DFT results

r2SCAN+rVV10 run on sodium molybdenum carbide (NaMoC3) (Pm-3m), on the lattice of NaMoO3 (remark: doubtful) finished: density of states within about 0.2 eV of the Fermi level = 0.593 states/eV per atom
PET-OMAD-S (machine-learned potential) run on tantalum niobium molybdenum phosphide (TaNbMo4P6) (Cm) finished: shear modulus (Hill average) = 109.3 GPa, Young's modulus (Hill average) = 278.5 GPa, Poisson's ratio (Hill average) = 0.274, longitudinal speed of sound in a polycrystal = 6.612 km/s, transverse speed of sound in a polycrystal = 3.688 km/s, elastic Debye temperature = 501.1 K
DFT-PBE run on Na2Ga2S3Se (Pm) finished: formation energy = -0.55 eV/atom
DFT-PBE run on L10 NiCu finished: lowest optical phonon at the zone centre (negative if imaginary) = 189.1 cm⁻¹
DFT (r2SCAN) run on tin hafnium zirconium oxide (Sn2HfZrO6) (P4/mmm), on the lattice of Pb2HfZrO6 (remark: doubtful) finished: electron effective mass = 0.27 m_e
DFT-PBEsol run on La2Si2O7 (P21/m), +1.5% biaxial strain in the (001) plane, other dimensions held finished: hole mass (harmonic mean over directions) = 2.038 m_e, energy relative to the unstrained cell = 4.781 meV/atom, mean in-plane stress, positive in tension = 3.374 GPa
DFT-PBEsol run on alpha-trisilicon tetranitride (P31c), -1.5% biaxial strain in the (11-20) plane finished: strain normal to the (11-20) plane = 1.061 %
DFT (r2SCAN) run on Ti2Si3C5 (P3m1) (remark: doubtful) finished: electron effective mass = 1.45 m_e
DFT-PBE run on intermetallic TiZnGa2 (P4/mmm), +1.5% uniaxial strain along [001], other dimensions held finished: density of states within about 0.2 eV of the Fermi level = 0.311 states/eV per atom, mean Fermi velocity = 6.269 10⁵ m/s, energy relative to the unstrained cell = 1.746 meV/atom, uniaxial stress, positive in tension = 2.929 GPa
SevenNet-0 (machine-learned potential) run on Zr6NiTe2 (P-62m), +3.6% biaxial strain in the (0001) plane finished: energy relative to the unstrained cell = 22.95 meV/atom, mean in-plane stress, positive in tension = 4.548 GPa
WC run on diamond cubic elemental tin finished: Poisson's ratio (Hill average) = 0.283, Vickers hardness (empirical estimate) = 3.280 GPa, longitudinal speed of sound in a polycrystal = 3.592 km/s, transverse speed of sound in a polycrystal = 1.978 km/s, elastic Debye temperature = 199.7 K [observed: Debye temperature = 210 K (gray, calorimetric, low-temperature limit); Sn (I41/amd): Poisson's ratio = 0.33 (293 K, annealed), Vickers hardness = 5 kgf/mm², longitudinal speed of sound = 3.32 km/s (298 K), transverse speed of sound = 1.67 km/s (293 K, isotropic solid)]
DFT (r2SCAN) run on bismuth chromium tin oxide (BiCrSnO5) (C2/m) finished: largest spin moment on one atom = 0.970 μB